Calculated properties

Compound; Space group; Case; Theory; Remark; Result
La2Cu2GeSn; P-6m2; -; HSE06; -; density of states within about 0.4 eV of the Fermi level 0.283 states/eV per atom
Pt5PdCu6; P2/m; Ag substituting for Pt (next to 8 Cu and 4 Pt), 1 in 10; HSE06; -; density of states within about 0.4 eV of the Fermi level 0.400 states/eV per atom
tetragonal ZnCo2Ge; P4/mmm; substitutional Cu on the Co site, 1/16 substitution; BEEF-vdW; doubtful: the cells may be in different spin or electronic states, so their differences needn't come from the stated change; density of states within about 0.4 eV of the Fermi level 0.577 states/eV per atom
tetragonal Ir8V; I4/mmm; -; PBEsol; -; density of states within about 0.4 eV of the Fermi level 0.884 states/eV per atom
hexagonal NbHfCS; P-6m2; -; OFR2; -; density of states within about 0.4 eV of the Fermi level 0.349 states/eV per atom
D03 AlFe3; -; substitutional Pt on the Fe site (next to 4 Al and 4 Fe), x_Pt = 16.7%; r²SCAN+SOC; -; "density of states within about 0.4 eV of the Fermi level 0.635 states/eV per atom; net spin moment of the cell 12.48 μB; largest spin moment on one atom 2.772 μB; largest orbital moment on one atom, in size 0.056 μB"
monoclinic Ag2Au5Mg; C2/m; substitutional Zn on the Mg site, 1/4 substitution; PBEsol; -; density of states within about 0.4 eV of the Fermi level 0.279 states/eV per atom
tetragonal Ga2CuIr2FeHf2; P-4m2; -; r2SCAN; -; "density of states within about 0.4 eV of the Fermi level 0.519 states/eV per atom; spin polarisation near the Fermi level 3.30 %; largest spin moment on one atom 1.613 μB"
W5GeSi9; I4mm; Ti substituting for W (site 3 of 5), 20% Ti; HSE06; -; density of states within about 0.4 eV of the Fermi level 0.161 states/eV per atom
monoclinic W4NbTa2; Cm; -; r²SCAN+D3(BJ); -; density of states within about 0.4 eV of the Fermi level 0.627 states/eV per atom
triclinic VMo3S3Te5; P1; substitutional Ta on the Mo site (site 1 of 3), 1/6 substitution; mBEEF; -; density of states within about 0.4 eV of the Fermi level 0.467 states/eV per atom
orthorhombic PbO2; Pnma; -; HSE06; doubtful: the average over energy may be far from the value at the Fermi level itself, and can even change the other way; density of states within about 0.4 eV of the Fermi level 0.145 states/eV per atom
Zr4IrPt; P4/mcc; neutral Pt interstitial, 24-atom cell; optPBE-vdW; doubtful: the average over energy may be far from the value at the Fermi level itself, and can even change the other way; density of states within about 0.4 eV of the Fermi level 1.041 states/eV per atom
tetragonal PdY2Ca; P4/mmm; neutral Pd vacancy, 32-atom host supercell; PBEsol; -; density of states within about 0.4 eV of the Fermi level 1.212 states/eV per atom
monoclinic Ni2Pd2Pt5FeCoMn; Pm; -; HSE06; -; "density of states within about 0.4 eV of the Fermi level 0.374 states/eV per atom; spin polarisation near the Fermi level -17.59 %; largest spin moment on one atom 4.062 μB"
HfZr3Sb2P2; P3m1; neutral Zr vacancy (site 1 of 3), 32-atom cell; r2SCAN; -; density of states within about 0.4 eV of the Fermi level 0.428 states/eV per atom
monoclinic RhCoNb2; C2/m; -; LDA; -; density of states within about 0.4 eV of the Fermi level 1.074 states/eV per atom
rhombohedral NbBe3; R-3m; -; r²SCAN-L; -; density of states within about 0.4 eV of the Fermi level 0.306 states/eV per atom
monoclinic EuKSiS4; P21/m; neutral S vacancy (site 1 of 3), 28-atom host supercell; HSE06; -; "density of states within about 0.4 eV of the Fermi level 0.196 states/eV per atom; spin polarisation near the Fermi level 96.03 %; net spin moment of the cell 26 μB; largest spin moment on one atom 6.670 μB"
MgCuSi; P31m; neutral Mg vacancy, 27-atom cell; PBEsol; -; density of states within about 0.4 eV of the Fermi level 0.401 states/eV per atom
Ti2MoAlC2; P63mc; In substituting for Al, 1 in 8; HSE06; -; density of states within about 0.4 eV of the Fermi level 0.259 states/eV per atom
tetragonal In8CuAg3; P422; neutral Cu on the Ag site (site 1 of 3), 24-atom host supercell; BEEF-vdW; -; density of states within about 0.4 eV of the Fermi level 0.389 states/eV per atom
monoclinic MoCu2O5; C2/m; neutral O vacancy (1-fold site), 32-atom host supercell; PBEsol; doubtful: the moment doesn't fit the electron count, so bands are partly filled on this k-mesh; "density of states within about 0.4 eV of the Fermi level 0.328 states/eV per atom; spin polarisation near the Fermi level -13.83 %; net spin moment of the cell 5.553 μB; largest spin moment on one atom 0.507 μB"
monoclinic VTaHfSi6; P2; substitutional Sc on the Ta site, 1/4 substitution; vdW-DF2; -; density of states within about 0.4 eV of the Fermi level 0.325 states/eV per atom